zinc-blende ZnS was studied in PBEsol with ACBN0's U's, where its computed ACBN0 band gap equals 3.55 eV. In the lab, ZnS (F-43m) shows a band gap of 3.8 eV (cubic, single crystal). AgInGeS4 in I-4 was studied in PBEsol with ACBN0's U's, where its computed ACBN0 band gap equals 2.10 eV.